Simulation summary

At the DFT (r2SCAN) level, VW3B4 in Pmm2, orthorhombic shows a reflectance (450 nm) of 52 %, a reflectance (550 nm) of 55 %, a reflectance (633 nm) of 56 % and a reflectance (650 nm) of 57 %.
At the DFT (r2SCAN) level, LaRhTl in P-62m shows a reflectance (450 nm) of 54 %, a reflectance (550 nm) of 53 %, a reflectance (633 nm) of 52 % and a reflectance (650 nm) of 52 %.
According to DFT (r2SCAN), ZrNiZnIn in F-43m, cubic has a reflectance (450 nm) of 48 %, a reflectance (550 nm) of 44 %, a reflectance (633 nm) of 43 % and a reflectance (650 nm) of 45 %.
According to r²SCAN+rVV10, SrSbAs in P21/m, monoclinic has a reflectance (450 nm) of 44 %, a reflectance (550 nm) of 51 %, a reflectance (633 nm) of 55 % and a reflectance (650 nm) of 56 %.
According to DFT (r2SCAN), Ag3F in P21/m, monoclinic has a reflectance (450 nm) of 27 %, a reflectance (550 nm) of 57 %, a reflectance (633 nm) of 64 % and a reflectance (650 nm) of 65 %.
According to DFT (r2SCAN), Ca2Au2ZnIn3 in Cm, monoclinic has a reflectance (450 nm) of 61 %, a reflectance (550 nm) of 56 %, a reflectance (633 nm) of 56 % and a reflectance (650 nm) of 56 %.
According to DFT (r2SCAN), Gd2Pt in Pnma has a reflectance (450 nm) of 40 %, a reflectance (550 nm) of 46 %, a reflectance (633 nm) of 53 % and a reflectance (650 nm) of 53 %.
At the DFT (r2SCAN) level, La3PdAu3 in Imm2 shows a reflectance (450 nm) of 42 %, a reflectance (550 nm) of 42 %, a reflectance (633 nm) of 53 % and a reflectance (650 nm) of 54 %.
At the DFT (r2SCAN) level, Zr2Ru5GaSi2 in P4/mbm, tetragonal shows a reflectance (450 nm) of 51 %, a reflectance (550 nm) of 50 %, a reflectance (633 nm) of 52 % and a reflectance (650 nm) of 53 %.
According to DFT (r2SCAN), Mg4Pd3Pt in R-3m, rhombohedral has a reflectance (450 nm) of 53 %, a reflectance (550 nm) of 64 %, a reflectance (633 nm) of 69 % and a reflectance (650 nm) of 70 %.
At the DFT (r2SCAN) level, YRh3Ge2 in P63/mmc shows a reflectance (450 nm) of 43 %, a reflectance (550 nm) of 47 %, a reflectance (633 nm) of 49 % and a reflectance (650 nm) of 49 %.
According to DFT (r2SCAN), CuSn2 in I4/mcm, tetragonal has a reflectance (450 nm) of 80 %, a reflectance (550 nm) of 82 %, a reflectance (633 nm) of 81 % and a reflectance (650 nm) of 81 %.
At the DFT (r2SCAN) level, Y2Cu2Ge3 in Cmcm, orthorhombic shows a reflectance (450 nm) of 50 %, a reflectance (550 nm) of 51 %, a reflectance (633 nm) of 48 % and a reflectance (650 nm) of 48 %.
At the DFT (r2SCAN) level, Zn3InGa2 in C2/m, monoclinic shows a reflectance (450 nm) of 84 %, a reflectance (550 nm) of 83 %, a reflectance (633 nm) of 82 % and a reflectance (650 nm) of 82 %.
At the DFT (r2SCAN) level, ZrTa5C6 in C2/m, monoclinic shows a reflectance (450 nm) of 27 %, a reflectance (550 nm) of 47 %, a reflectance (633 nm) of 65 % and a reflectance (650 nm) of 66 %.
According to DFT (r2SCAN), LiPtCd2 in Fm-3m, cubic has a reflectance (450 nm) of 52 %, a reflectance (550 nm) of 75 %, a reflectance (633 nm) of 84 % and a reflectance (650 nm) of 85 %.